{"formula": "Ru2CoCuAl8", "sg": "P4/mmm", "case": "neutral vacant ruthenium site (next to 8 Al and 2 Co), relative to the pure elements, supercell of 24 atoms", "xc": "LDA", "remark": "doubtful: it includes the strain energy of another functional's geometry", "defect formation energy [eV]": 2.70}
{"formula": "LaCu2InO4", "sg": "C2/m", "case": "(010) facet, 5.5-Å-thick slab", "xc": "GGA-PBE", "electron affinity [eV]": 2.96}